Computed values

Task: estimate the ωB97M-V//r2SCAN+rVV10 result for the reaction H2(g) + C2H5* → H* + C2H6(g) (exchange with a surface group; the molecule's H atom bonds to the surface group's C atom, and the rest of the molecule stays on the surface) at a surface In atom on H-terminated InN(0001) apart from the reaction site (0.75 ML H coverage, H on an adjacent In, 1.30 nm² surface cell) (remark: not checked against measurements).
Answer: transition-state energy relative to the adsorbed state 1.25 eV, ΔETS with reactants at infinite separation as reference 1.03 eV and reverse barrier height with respect to the products in their adsorbed state 1.68 eV

Task: estimate the PBEsol ΔSCF on r2SCAN+rVV10 geometries result for a surface Ru atom (bonded to H and 9 Ru, and to Si of the adsorbate; 1.2 Å below the adsorbate-free surface's top heavy atom) beside intact adsorbed SiH2(NEt2)2 on (0001) face of ruthenium with 25% of its hcp hollows filled by oxygen in a 2×2 superstructure (areal coverage of 0.57 per square nanometer) (remark: its lab check passed, but had no case like this; partly dissociated, with a bond stretched by over 18%; at best metastable, as a reacted form is lower; a bond of the surface opens).
Answer: Ru 3d5/2 binding energy (referenced to the Fermi level, calibrated to one measured line) 279.78 eV and Ru 3d5/2 CLS relative to the substrate component -0.22 eV

Task: estimate the transition-state theory with Eckart tunneling on CCSD(T)//ωB97X-D3(BJ) result for the homogeneous gas-phase protolytic reaction between ReCl5 and CH3OH producing Re(CH3O)Cl4 and HCl (remark: the same calculation in ωB97M-V missed its lab check on rates; strong spin-orbit coupling is left out; its basis overbinds saddles with such heavy atoms, so the barrier is probably too low).
Answer: log10 rate constant (cm3 molecule-1 s-1, 100 °C, high-P limit) -14.1, log10 rate constant (cm3 molecule-1 s-1, 200 °C, high-P limit) -14.1, log10 rate constant (cm3 molecule-1 s-1, 300 °C, high-P limit) -14.0 and log10 rate constant (cm3 molecule-1 s-1, 400 °C, high-P limit) -13.9

Q: What does r2SCAN on HSE06 geometries give for Ge on Zr's site next to Nb on Zr's site in monoclinic ZrO2 (space group P21/c) (charge -2, spin 1/2, about C1 symmetry, nucleus: Nb with 7 O at 2.00 to 2.28 Å, part of the defect and with the most spin)?
A: The local spin population from Voronoi analysis is 0.722 electrons.